Computed values

r2SCAN+rVV10 gives the short-circuited TiN(111)/Pca2_1-Hf$_{0.5}$Zr$_{0.5}$O$_2$(001)/TiN(111) heterostructure with each electrode terminated by its Ti plane (8 cation planes thick, ordered alloy, rock-salt TiN strained to fit the film, abrupt single-domain model, polarization counted from cubic fluorite, with 1/2 O added and 1/2 H added for each outermost cation at its top interface, polarized away from the top interface, at the interface that the polarization points toward) (remark: not checked against measurements; the film became distorted at an interface; the film reconstructed here) an areal density of Zr(film)–Ti(electrode) contacts of 13.9 per nm², a shortest contact distance between film Zr and electrode Ti atoms of 2.88 Å and a mean interfacial bond length between film Zr and electrode Ti of 3.37 Å.